DFT results

## Pd7 Pt4 Rh1 (space group P-3m1)
r²SCAN results
electrons per atom (filled shells, Rh 4d): 8.1
band centre from the Fermi level (filled shells, Rh 4d): -2.67 eV
electrons per atom (filled shells, Pd 4d): 9.2
band centre from the Fermi level (filled shells, Pd 4d): -2.71 eV
electrons per atom (filled shells, Pt 5d): 8.9
band centre from the Fermi level (filled shells, Pt 5d): -3.25 eV

## La10 Mg1 O30 Ti7 (space group P3)
r²SCAN results
electrons per atom (filled shells, La 5d): 1.1
band centre from the valence band top (filled shells, La 5d): -2.70 eV
electrons per atom (filled shells, La 4f): 0.2
band centre from the valence band top (filled shells, La 4f): -1.76 eV
electrons per atom (filled shells, Ti 3d): 1.9
band centre from the valence band top (filled shells, Ti 3d): -3.16 eV

## Ti₂GeC MAX phase
r²SCAN results
electrons per atom (filled shells, C 2p): 3.4
band centre from the Fermi level (filled shells, C 2p): -3.69 eV

## Ba2Pd4In3Ga (space group P-4m2)
r²SCAN results
electrons per atom (filled shells, In 5p): 2.1
band centre from the Fermi level (filled shells, In 5p): -2.36 eV
electrons per atom (filled shells, Ga 4s): 1.4
band centre from the Fermi level (filled shells, Ga 4s): -5.95 eV
electrons per atom (filled shells, Ga 4p): 2.1
band centre from the Fermi level (filled shells, Ga 4p): -2.44 eV

## Fe3 S2 Se4 (space group Pm)
r²SCAN results
electrons per atom (filled shells, Fe 3d): 6.9
band centre from the valence band top (filled shells, Fe 3d): -1.47 eV
electrons per atom (filled shells, Se 4p): 4.2
band centre from the valence band top (filled shells, Se 4p): -4.35 eV
electrons per atom (filled shells, S 3p): 4.4
band centre from the valence band top (filled shells, S 3p): -4.39 eV

## C14H10Br2Cu2N4 (space group C2/c)
r²SCAN+rVV10 results
electrons per atom (filled shells, Cu 3d): 9.7
band centre from the valence band top (filled shells, Cu 3d): -1.49 eV
electrons per atom (filled shells, C 2p): 2.4
band centre from the valence band top (filled shells, C 2p): -6.28 eV
electrons per atom (filled shells, N 2p): 3.2
band centre from the valence band top (filled shells, N 2p): -5.87 eV

## Ni12Sn3Ge (space group P4/mmm)
r²SCAN results
electrons per atom (filled shells, Ni 3d): 8.9
band centre from the Fermi level (filled shells, Ni 3d): -1.83 eV
electrons per atom (filled shells, Sn 5s): 1.5
band centre from the Fermi level (filled shells, Sn 5s): -8.55 eV
electrons per atom (filled shells, Sn 5p): 2.9
band centre from the Fermi level (filled shells, Sn 5p): -4.60 eV

## Cs2 O7 W2 (space group P2₁/c)
r²SCAN results
electrons per atom (filled shells, Cs 5p): 5.9
band centre from the valence band top (filled shells, Cs 5p): -6.38 eV
electrons per atom (filled shells, W 5d): 3.1
band centre from the valence band top (filled shells, W 5d): -3.97 eV
electrons per atom (filled shells, O 2p): 4.9
band centre from the valence band top (filled shells, O 2p): -2.26 eV

## Ag2 Cu1 F6 Ni1 (space group P2₁/c)
r²SCAN+U results
electrons per atom (filled shells, F 2p): 5.7
band centre from the valence band top (filled shells, F 2p): -3.90 eV

## Ge1 In1 Mg2 Rh4 (space group P4/mmm)
r²SCAN results
electrons per atom (filled shells, Rh 4d): 8.6
band centre from the Fermi level (filled shells, Rh 4d): -2.49 eV
electrons per atom (filled shells, In 5s): 1.2
band centre from the Fermi level (filled shells, In 5s): -6.77 eV
electrons per atom (filled shells, In 5p): 2.4
band centre from the Fermi level (filled shells, In 5p): -3.61 eV

## Zn2Ge3O8 (space group C2/m)
r²SCAN results
electrons per atom (filled shells, Zn 3d): 9.9
band centre from the valence band top (filled shells, Zn 3d): -4.26 eV
electrons per atom (filled shells, Ge 4s): 0.6
band centre from the valence band top (filled shells, Ge 4s): -7.93 eV
electrons per atom (filled shells, Ge 4p): 0.9
band centre from the valence band top (filled shells, Ge 4p): -4.84 eV

## Ag4 Ca1 La1 Si4 (space group P4/mmm)
r²SCAN results
electrons per atom (filled shells, Si 3p): 3.3
band centre from the Fermi level (filled shells, Si 3p): -3.08 eV

## K4Au2SbP (space group Amm2)
r²SCAN+rVV10 results
electrons per atom (filled shells, K 3p): 6.0
band centre from the valence band top (filled shells, K 3p): -14.77 eV
electrons per atom (filled shells, Au 5d): 9.7
band centre from the valence band top (filled shells, Au 5d): -3.88 eV
electrons per atom (filled shells, Sb 5s): 1.7
band centre from the valence band top (filled shells, Sb 5s): -8.55 eV

## C₁₁H₁₁N₅O₅ (space group P-1)
r²SCAN+rVV10 results
electrons per atom (filled shells, N 2p): 3.4
band centre from the valence band top (filled shells, N 2p): -5.72 eV

## Al2 Bi1 Te4 (space group I4/m)
r²SCAN+rVV10 results
electrons per atom (filled shells, Bi 6s): 2.0
band centre from the valence band top (filled shells, Bi 6s): -10.22 eV
electrons per atom (filled shells, Bi 6p): 2.6
band centre from the valence band top (filled shells, Bi 6p): -2.06 eV
electrons per atom (filled shells, Al 3p): 1.8
electrons per atom (filled shells, Te 5s): 1.7

## ordered Ta₀.₅Nb₁.₅InC (space group P3m1)
r²SCAN results
electrons per atom (filled shells, Ta 5d): 3.9
band centre from the Fermi level (filled shells, Ta 5d): -3.45 eV
electrons per atom (filled shells, Nb 4d): 4.1
band centre from the Fermi level (filled shells, Nb 4d): -3.16 eV
electrons per atom (filled shells, In 5s): 1.1
band centre from the Fermi level (filled shells, In 5s): -6.14 eV

## C₁₈H₃₆La₂O₁₈S₆ (space group P-1)
r²SCAN+rVV10 results
electrons per atom (filled shells, La 5d): 1.1
band centre from the valence band top (filled shells, La 5d): -4.72 eV
electrons per atom (filled shells, La 4f): 0.2
band centre from the valence band top (filled shells, La 4f): -3.44 eV
electrons per atom (filled shells, H 1s): 0.6
band centre from the valence band top (filled shells, H 1s): -6.30 eV

## B2 Ga3 Ir6 Sn2 (space group P-62m)
r²SCAN results
electrons per atom (filled shells, Ir 5d): 8.0
band centre from the Fermi level (filled shells, Ir 5d): -3.08 eV
electrons per atom (filled shells, Ga 4s): 1.1
band centre from the Fermi level (filled shells, Ga 4s): -6.80 eV
electrons per atom (filled shells, Ga 4p): 2.0
band centre from the Fermi level (filled shells, Ga 4p): -4.18 eV

## MgInSn (space group I4mm)
r²SCAN results
electrons per atom (filled shells, In 5s): 1.5
band centre from the Fermi level (filled shells, In 5s): -4.84 eV
electrons per atom (filled shells, In 5p): 2.1
band centre from the Fermi level (filled shells, In 5p): -3.43 eV
electrons per atom (filled shells, Sn 5s): 1.7
band centre from the Fermi level (filled shells, Sn 5s): -6.75 eV

## In3 La2 Ru1 (space group P6₃/mmc)
r²SCAN results
electrons per atom (filled shells, La 5d): 2.1
band centre from the Fermi level (filled shells, La 5d): -1.96 eV
electrons per atom (filled shells, La 4f): 0.2
band centre from the Fermi level (filled shells, La 4f): -1.15 eV
electrons per atom (filled shells, Ru 4d): 7.4
band centre from the Fermi level (filled shells, Ru 4d): -1.51 eV

## Ge3 Ir2 Lu3 (space group Cmcm)
r²SCAN results
electrons per atom (filled shells, Ge 4s): 1.3
band centre from the Fermi level (filled shells, Ge 4s): -9.28 eV
electrons per atom (filled shells, Ge 4p): 3.0
band centre from the Fermi level (filled shells, Ge 4p): -3.47 eV

## Al1 Au6 Zn2 (space group C2/m)
r²SCAN results
electrons per atom (filled shells, Au 5d): 9.7
band centre from the Fermi level (filled shells, Au 5d): -5.04 eV
electrons per atom (filled shells, Zn 3d): 10
band centre from the Fermi level (filled shells, Zn 3d): -7.85 eV
electrons per atom (filled shells, Al 3p): 2.6
band centre from the Fermi level (filled shells, Al 3p): -4.61 eV

## P1 Ru1 Y1 (space group Pnma)
r²SCAN results
electrons per atom (filled shells, Y 4d): 2.2
band centre from the Fermi level (filled shells, Y 4d): -2.67 eV
electrons per atom (filled shells, Ru 4d): 7.5
band centre from the Fermi level (filled shells, Ru 4d): -2.41 eV
electrons per atom (filled shells, P 3p): 3.6
band centre from the Fermi level (filled shells, P 3p): -4.40 eV

## C₇H₁₆N₂O₄S (space group P-1)
r²SCAN+rVV10 results
electrons per atom (filled shells, N 2p): 3.1
band centre from the valence band top (filled shells, N 2p): -5.82 eV
electrons per atom (filled shells, S 3p): 1.4
band centre from the valence band top (filled shells, S 3p): -6.97 eV